Computed values

## α-copper(II) diphosphate
r²SCAN results
electron effective mass along b: 4.8 m_0
conduction-band effective mass at 26° from the normal to the (001) plane: 13 m_0

## tetragonal AcCr2NaO8 (No. 119)
r²SCAN results
me* (∥ ab): 1.5 m_0
electron effective mass me* along the c direction: 1.6 m_0

## TlPSe2S (Immm)
r²SCAN+rVV10 results
effective mass of electrons along the crystallographic a axis: 0.47 m_0
electron effective mass me* along the c direction: 0.88 m_0
electron effective mass along b: 2.1 m_0

## trigonal Br6ISeTa3 (No. 156)
r²SCAN+rVV10 results
me* (∥ ab): 8.9 m_0
electron effective mass me* along the c direction: 1.2 m_0

## tetragonal Br5ClK2Tc (No. 107)
r²SCAN+rVV10 results
me* (∥ ab): 2.2 m_0
electron effective mass me* along the c direction: 1.2 m_0

## RaSr2MgSi2O8 (P-3m1)
r²SCAN results
me* (∥ ab): 0.37 m_0
electron effective mass me* along the c direction: 0.45 m_0

## orthorhombic NbO4Sb (No. 52)
r²SCAN results
effective mass of electrons along the crystallographic a axis: 1.6 m_0
electron effective mass along b: 1.8 m_0
electron effective mass me* along the c direction: 2.4 m_0

## monoclinic KO3RbSn (No. 15)
r²SCAN results
conduction-band effective mass at 2° from the normal to the (001) plane: 0.39 m_0
electron effective mass along b: 0.46 m_0
effective electron mass at 2° to the a direction: 0.49 m_0

## hexagonal AgBiO2 (No. 194)
r²SCAN results
me* (∥ ab): 0.39 m_0
electron effective mass me* along the c direction: 0.74 m_0

## rhombohedral CaNiO8Sc4 (No. 160)
r²SCAN+U results
me* (∥ ab): 1.6 m_0
electron effective mass me* along the c direction: 2.0 m_0

## triclinic C4H10N8O6Sr (No. 2)
r²SCAN+rVV10 results
effective electron mass at 2° to the a direction: 5.8 m_0
me* at 18° from the (010) plane normal: 36 m_0

## rhombohedral AuGeP (No. 160)
r²SCAN results
me* (∥ ab): 0.19 m_0
electron effective mass me* along the c direction: 0.17 m_0

## rhombohedral AgBaISe (No. 166)
r²SCAN+rVV10 results
me* (∥ ab): 0.32 m_0
electron effective mass me* along the c direction: 0.57 m_0

## Ba3Al10TiO20 (C2/m)
r²SCAN results
electron effective mass me* along the c direction: 1.8 m_0

## tetragonal NNa3O3 (No. 108)
r²SCAN results
me* (∥ ab): 12 m_0
electron effective mass me* along the c direction: 15 m_0

## monoclinic Br3Cd2F (No. 12)
r²SCAN+rVV10 results
conduction-band effective mass at 10° from the normal to the (001) plane: 0.38 m_0
electron effective mass perpendicular to that direction: 0.36 m_0